Computed values

| crystal | symmetry | functional | result |
|---|---|---|---|
| Mg2Ir2Ge3 | C2/m | DFT (r2SCAN) | zz component of the Ir electric-field-gradient tensor in its principal axis system -5.62 ×10²¹ V/m²; Ir quadrupolar asymmetry parameter η<sub>Q</sub> 0.02 |
| Ca2La2N3 | C2/m | DFT (r2SCAN) | mean atomic volume 20.2 Å³/atom |